DFT results

Calculations on the elementary step C6H6* + O* → cyclo-CCHCHCHCHCH* + OH* over Mo(321) with optB88-vdW//rev-vdW-DF2 (remark: not checked against measurements) yield a reaction energy (each species adsorbed separately) of 0.65 eV.

With RPBE//r2SCAN+rVV10, we obtain for the reaction W(CO)5* → W(CO)4* + CO* (further dissociation; following W(CO)6 → W(CO)5* + CO*; the grafted W is bonded to three Ir of the surface) on bare Ir(111) surface (periodic surface cell, 1.02 nm²) (remark: not checked against measurements) a reaction energy of -0.46 eV and a reaction energy (to the product, at the best site found) of -0.88 eV.

With rev-vdW-DF2, we obtain for splitting of Al(C2H5)3F* into Al(C2H5)2F* + C2H5* on the mixed aluminum/iridium-terminated IrAl(110) surface (remark: this method puts whole depositions too far uphill; a bond is so stretched that an adsorbate may be little more than its pieces) a reaction energy (each species adsorbed separately) of -0.79 eV.

With optB88-vdW//r2SCAN+rVV10, we obtain for the reaction O-[C3H9Si]* + Ta(NtBu)(NMe2)3 → O-Ta(NtBu)(NMe2)2* + [C3H9Si]NMe2 (Ta(NtBu)(NMe2)3 = (tert-butylimido)tris(dimethylamido)tantalum) at a full inhibitor layer of (dimethylamino)trimethylsilane (bound by SiMe3(NMe2) + H* → SiC3H9* + C2H7N; 0.7 per nm²) on methylated amorphous SiO2 (a model of SiOCH), with 2.8 Si-CH3 and 1.4 OH per nm² (1.45 nm² cell) (remark: not checked against measurements; one patch of a glass that a learned potential made; the slab may have a lower form) a reaction energy (from the separated reactants to the adsorbed products) of -0.69 eV and a reaction energy (from the separated reactants to the separated products) of -0.43 eV.

With optB88-vdW//rev-vdW-DF2, we obtain for the RhH(PF3)4* → Rh(PF3)4* + H* step on the Si-terminated RhSi(011) slab (MnP prototype, axes b < a < c) (remark: this method puts whole depositions too far uphill) a reaction energy (each species adsorbed separately) of -0.87 eV.

Calculations on the fragmentation of adsorbed CH3CH into CH3 and CH adspecies on Al-terminated RuAl(100) with optB88-vdW//rev-vdW-DF2 (remark: not checked against measurements) yield a reaction energy (each species adsorbed separately) of 0.16 eV.

Calculations on the reaction aniline → NHPh* + H* (by N-H scission, opening one of the surface's Si-Si bonds) on Si(100)-(2×1) with Cl-Si-Si-Cl surface dimers (one Cl per dimer atom) (simulation cell cross-section 1.18 nm²) with rev-vdW-DF2//r2SCAN+rVV10 (remark: not checked against measurements) yield a reaction energy (from the separated reactants to the adsorbed products, with the surface annealed) of 0.19 eV.

Calculations on the reaction SiHSiH3(g) + H* → SiH2(SiH3)* (insertion in a surface bond) at a surface Ge atom on H/Ge(001)-(2×1) (periodic surface cell, 2.56 nm²) with rev-vdW-DF2//r2SCAN+rVV10 (remark: not checked against measurements; a structure isn't fully relaxed) yield a reaction energy (from the separated reactants to the product) of -2.91 eV.

Calculations on the reaction O-H* + RuCp2 → O-Ru(C5H5)* + CpH (RuCp2 = bis(cyclopentadienyl)ruthenium) on β-Si3N4(0001) slab carrying 6.0 OH and 6.0 NH surface groups per nm² (simulation cell cross-section 1.50 nm²) with ωB97M-V//r2SCAN+rVV10 (remark: not checked against measurements; the slab has a lower form) yield a reaction energy (from the separated reactants to the adsorbed products) of 0.71 eV, a reaction energy (from the separated reactants to the separated products) of 2.18 eV and a desorption energy of the gaseous product of 1.48 eV.

Calculations on the bond-breaking step that turns adsorbed NiCl2 into adsorbed NiCl plus chlorine adatom on Ni/Si-terminated NiSi(111) with RPBE//rev-vdW-DF2 (remark: this method puts whole depositions too far uphill) yield a reaction energy (each species adsorbed separately) of -0.87 eV.

Calculations on the reaction Mo(N(CH3)2)4* → Mo(N(CH3)2)3* + N(CH3)2* on Si-terminated tetragonal MoSi2(112) precovered with 15.7 Si per nm² (cell cross-section 1.65 nm^2) with rev-vdW-DF2 (remark: this method puts whole depositions too far uphill; the surface itself rearranges; the layer rearranges into a lower form than its reference; an adsorbed state may be short-lived; the search may have missed a lower arrangement of the layer; the layer is metastable) yield a reaction energy (each species adsorbed separately) of -1.49 eV.

With rev-vdW-DF2, we obtain for the reaction NbI2* + H* → NbI* + HI* on Si-terminated NbSi2(10-12) (remark: this method puts whole depositions too far uphill; the surface itself rearranges) a reaction energy (each species adsorbed separately) of 1.93 eV.

Calculations on the reaction CHCHO* → HCO* + CH* on Rh(211) with RPBE//rev-vdW-DF2 (remark: not checked against measurements) yield a reaction energy (each species adsorbed separately) of 0.02 eV.

With optB88-vdW//r2SCAN+rVV10, we obtain for the reaction [C6H6N]* + Ru(tmm)(CO)3 → [C6H6N]Ru(tmm)(CO)2* + CO (Ru(tmm)(CO)3 = tricarbonyl(trimethylenemethane)ruthenium) at a full inhibitor layer of aniline (bound by aniline + OH* → C6H6N* + H2O; 2.3 per nm²), less one molecule per cell, on hydroxylated monoclinic ZrO2(-111), with 4.5 bridging OH per nm² (1.33 nm² cell) (remark: not checked against measurements) a reaction energy (from the separated reactants to the adsorbed products) of 0.44 eV.

Calculations on the fragmentation of adsorbed Al(C2H5)F2 into AlF2 and C2H5 adspecies on Al-terminated Al3Ti(110) with RPBE//rev-vdW-DF2 (remark: this method puts whole depositions too far uphill) yield a reaction energy (each species adsorbed separately) of 0.41 eV.

Calculations on the reaction Ni(Me-amd)* → Ni(CH3NC(CH2)NCH3)* + H* on Si-terminated NiSi2(111) (Me-amd: N,N'-dimethylacetamidinate) with RPBE//rev-vdW-DF2 (remark: this method puts whole depositions too far uphill) yield a reaction energy (each species adsorbed separately) of 1.25 eV.

With r2SCAN+rVV10//rev-vdW-DF2, we obtain for dissociation of adsorbed SiH2N(CH3)2 into SiHN(CH3)2* and H* on Si-terminated C54 TiSi2(111) (remark: not checked against measurements) a reaction energy (each species adsorbed separately) of 0.13 eV.

With optB88-vdW//rev-vdW-DF2, we obtain for the elementary step CC(O)C(O)O* + * → CCO* + CO2* on Cu(111) (remark: not checked against measurements) a reaction energy (each species adsorbed separately) of -1.60 eV.

Calculations on the reaction RuCp2 → C10H9Ru* + H* (by C-H scission; RuCp2 = bis(cyclopentadienyl)ruthenium) on TiN(111) with θ(O) = 1 at the next N sites and θ(H) = 1/3 on top of the O (simulation cell cross-section 0.93 nm²) with RPBE//r2SCAN+rVV10 (remark: not checked against measurements) yield a reaction energy (from the separated reactants to the adsorbed products) of 2.58 eV.

With rev-vdW-DF2 on r2SCAN+rVV10 geometries, we obtain for the reaction Mg-O + HF → Mg-F + H-O of one molecule with one Mg-O bond in glassy MgSiO3 (local geometry of one 1.86 Å bond selected for an energetically low transition state: target Mg linked to 5 O, outgoing O to 1 Si and 1 Mg at 148° relative to the reacting bond) (remark: the same calculation in r2SCAN+rVV10 missed its lab check on reaction energies; a learned potential made the glass; the search is unsure in glasses with a metal; the molecule falls apart with no barrier; the attacked bond doesn't fully break) a reaction energy (from the free gas and the empty glass, negative if favourable) of -0.72 eV.

With rev-vdW-DF2, we obtain for the transfer of one hydrogen atom from adsorbed Mo(NH2)(CO)4 to the Mo/N-terminated β-Mo2N(001) surface to leave adsorbed Mo(NH)(CO)4 (remark: this method puts whole depositions too far uphill) a reaction energy (each species adsorbed separately) of -0.03 eV.

Calculations on the Al(C2H5)3Cl* + TiCl3* ⟶ Al(C2H5)2Cl* + Ti(C2H5)Cl3* step at the Al-terminated γ-TiAl (110) slab with rev-vdW-DF2 (remark: this method puts whole depositions too far uphill) yield a reaction energy (each species adsorbed separately) of -0.86 eV.

Calculations on the reaction cyclo[C(CHCH3)CHCHCHCH]* + O* → cyclo[C(CHCH2)CHCHCHCH]* + OH* on Ru(10-11) with optB88-vdW//rev-vdW-DF2 (remark: not checked against measurements) yield a reaction energy (each species adsorbed separately) of 0.16 eV.

Calculations on the reaction [C4H9S]* + Hf(OtBu)4 → OtBu* + [C4H9S]Hf(OtBu)3 (Hf(OtBu)4 = tetrakis(tert-butoxo)hafnium) at a full inhibitor layer of butanethiol (bound by BuSH + OH* → C4H9S* + H2O; 3.3 per nm²) on a-HfO2 with a surface OH coverage of 6.7 per nm² (simulation cell cross-section 1.19 nm²) with r2SCAN+rVV10 (remark: not checked against measurements; one patch of a glass that a learned potential made; the separated products may be too high) yield a reaction energy (from the separated reactants to the separated products) of 0.29 eV.